According to DLPNO-CCSD(T)/CBS//B3LYP-D4 plus ωB97M-V/SMD solvation with no outer waters, the formation of [PtCl3(H2O)]⁻ from [PtCl2(H2O)2] and Cl⁻ in water with release of H2O (remark: the same calculation in ωB97M-V/SMD missed its lab check; the method's mean absolute error on like measurements is 9.5 log units) has a log K for binding at 25 °C of 12.2.
At the ωB97M-V/SMD//B3LYP-D4 with no outer waters level, [Ga(C2H4NO2)(H2O)4]²⁺ + C2H4NO2⁻ = [Ga(C2H4NO2)2(H2O)2]⁺ + 2 H2O (aqueous) (ligand, in any protonation state: glycinate) (remark: this method missed its lab check; the method's mean absolute error on like measurements is 8.1 log units) shows a log K for binding at 25 °C of 19.7 and a standard Gibbs free energy of reaction at 25 °C of -112.6 kJ/mol.
At the PBE0-D3(BJ)/SMD//B3LYP-D4 with no outer waters level, the complexation reaction [CoF2(H2O)4] + F⁻ → [CoF3(H2O)2]⁻ + 2 H2O in water (remark: the same calculation in ωB97M-V/SMD missed its lab check; the method's mean absolute error on like measurements is 8.8 log units) shows a log K for binding at 25 °C of 11.3.
According to r2SCAN-D4/SMD//B3LYP-D4 with 12 explicit outer waters, the formation of [NbCl6]⁻ from [NbCl5(H2O)] and Cl⁻ in water with release of H2O (remark: the same calculation in ωB97M-V/SMD missed its lab check; the method's mean absolute error on like measurements is 1.9 log units) has a log K for binding at 25 °C of -7.9.
At the r2SCAN-D4/SMD//B3LYP-D4 with no outer waters level, the aqueous equilibrium [In(H2O)6]³⁺ + F⁻ ⇌ [InF(H2O)5]²⁺ + H2O (remark: the same calculation in ωB97M-V/SMD missed its lab check; the method's mean absolute error on like measurements is 8.8 log units) shows a log K for binding at 25 °C of 22.3.
According to r2SCAN-D4/SMD//B3LYP-D4 with no outer waters, the aqueous equilibrium [Ru(H2O)6]³⁺ + C6H5O7³⁻ ⇌ [Ru(C6H5O7)(H2O)3] + 3 H2O (ligand, in any protonation state: citrate) (remark: the same calculation in ωB97M-V/SMD missed its lab check; the method's mean absolute error on like measurements is 8.8 log units) has a log K for binding at 25 °C of 45.3.
According to PBE0-D3(BJ)/SMD//B3LYP-D4 with 12 explicit outer waters, the aqueous equilibrium [Ru(H2O)6]³⁺ + C2H4NO2⁻ ⇌ [Ru(C2H4NO2)(H2O)4]²⁺ + 2 H2O (ligand, in any protonation state: acetohydroxamate) (remark: the same calculation in ωB97M-V/SMD missed its lab check; the method's mean absolute error on like measurements is 2.2 log units) has a log K for binding at 25 °C of 14.2.
At the ωB97M-V/C-PCM//B3LYP-D4 with no outer waters level, [Cd(H2O)7]²⁺ + C3H3N2⁻ = [Cd(C3H4N2)(OH)(H2O)4]⁺ + 2 H2O (aqueous) (ligand, in any protonation state: imidazole) (remark: the same calculation in ωB97M-V/SMD missed its lab check) shows a log K for binding at 25 °C of 14.7.
At the ωB97M-V/SMD//B3LYP-D4 with 12 explicit outer waters level, ligand substitution in aqueous medium according to [Pb(HO2)(H2O)5]⁺ + HO2⁻ → [Pb(HO2)(H2O2)(OH)(H2O)] + 3 H2O (ligand, in any protonation state: peroxide) (remark: this method missed its lab check; the method's mean absolute error on like measurements is 1.8 log units) shows a log K for binding at 25 °C of 1.3 and a standard Gibbs free energy of reaction at 25 °C of -7.3 kJ/mol.
According to ωB97M-V/SMD//B3LYP-D4 with no outer waters, the complexation equilibrium [Pt(H2O)4]²⁺ + NO3⁻ ⇌ [Pt(NO3)(H2O)3]⁺ + H2O in water (ligand, in any protonation state: nitrate) (remark: this method missed its lab check; the method's mean absolute error on like measurements is 8.1 log units) has a log K for binding at 25 °C of 4.4 and a standard Gibbs free energy of reaction at 25 °C of -25.1 kJ/mol.
At the PBE0-D3(BJ)/SMD//B3LYP-D4 with 12 explicit outer waters level, the formation of [MnF4(H2O)2]⁻ from [MnF3(H2O)3] and F⁻ in water with release of H2O (remark: the same calculation in ωB97M-V/SMD missed its lab check; the method's mean absolute error on like measurements is 2.2 log units) shows a log K for binding at 25 °C of 1.5.
According to ωB97M-V/C-PCM//B3LYP-D4 with no outer waters, the ligand exchange reaction [InCl2(H2O)4]⁺ + Cl⁻ → [InCl3(H2O)3] + H2O in water (remark: the same calculation in ωB97M-V/SMD missed its lab check) has a log K for binding at 25 °C of 9.4.
According to PBE0-D3(BJ)/SMD//B3LYP-D4 with no outer waters, the formation of [Co(NH3)5(H2O)]³⁺ from [Co(NH3)4(H2O)2]³⁺ and NH3 in water with loss of H2O (remark: the same calculation in ωB97M-V/SMD missed its lab check; the method's mean absolute error on like measurements is 8.8 log units) has a log K for binding at 25 °C of 9.6.
At the ωB97M-V/C-PCM//B3LYP-D4 with no outer waters level, the aqueous equilibrium [Sc(H2O)7]³⁺ + H3SiO4⁻ ⇌ [Sc(H3SiO4)(H2O)5]²⁺ + 2 H2O (ligand, in any protonation state: silicate) (remark: the same calculation in ωB97M-V/SMD missed its lab check) shows a log K for binding at 25 °C of 29.4.
According to ωB97M-V/SMD//B3LYP-D4 with no outer waters, the aqueous equilibrium [AgI(H2O)] + I⁻ ⇌ [AgI2]⁻ + H2O (remark: this method missed its lab check; the method's mean absolute error on like measurements is 8.1 log units) has a log K for binding at 25 °C of 9.7 and a standard Gibbs free energy of reaction at 25 °C of -55.3 kJ/mol.
At the LC-ωPBE-D3(BJ)/SMD//B3LYP-D4 with no outer waters level, the aqueous equilibrium [Al(H2O)6]³⁺ + C6H4NO2⁻ ⇌ [Al(C6H4NO2)(H2O)4]²⁺ + 2 H2O (ligand, in any protonation state: picolinate) (remark: the same calculation in ωB97M-V/SMD missed its lab check; the method's mean absolute error on like measurements is 8.8 log units) shows a log K for binding at 25 °C of 18.7.